First-principles data

formula & system & functional & remark & result \\
\hline
Au_5 on single-layer MoTe2 & lowest form found, unreacted with the surface & r2SCAN+rVV10 & this method missed its lab check; the program warned about an electronic state; the flat form isn't level & binding energy per atom against isolated adatoms (positive if bound) 1.05 eV; energy to detach one atom as an isolated adatom 1.22 eV; energy per atom relative to the bulk metal 1.38 eV; binding energy per atom against free atoms (positive if bound) 2.44 eV; energy to split into adsorbed clusters of 3 and 2 atoms 1.57 eV \\
Bi_4/β-Si3N4(10-10) with surface NH2 and NH densities of 4.5 and 4.5 nm⁻², respectively & lowest form found, unreacted with the surface & PBEsol & the same calculation in r2SCAN+rVV10 missed its lab check & binding energy per atom against isolated adatoms (positive if bound) 2.33 eV; energy to detach one atom as an isolated adatom 3.37 eV; binding energy per atom against free atoms (positive if bound) 2.48 eV; energy to split into adsorbed clusters of 2 and 2 atoms 2.68 eV \\